When adsorbed SiH4 on Mo(110) with preadsorbed F at 10.7 atoms/nm² (1.12 nm² of surface per periodic cell) is calculated with rev-vdW-DF2 (remark: the layer rearranges into a higher form than its reference, and a lower one may exist; an adsorbed state may be short-lived; it may split as it lands; the layer has a lower arrangement that the search missed), the total net Bader charge summed over the adsorbate atoms is -0.34 e, the ΔWF on adsorption is 0.01 eV and the highest harmonic vibrational frequency of the adsorbate is 2151 1/cm.
We ran rev-vdW-DF2 on Ru(10-11) with adsorbed CH3CHCH and found that its total net Bader charge summed over the adsorbate atoms is -0.39 e, its work function change upon adsorption at one adsorbate per 0.93 nm² is -0.55 eV and its highest harmonic vibrational frequency of the adsorbate is 3017 1/cm.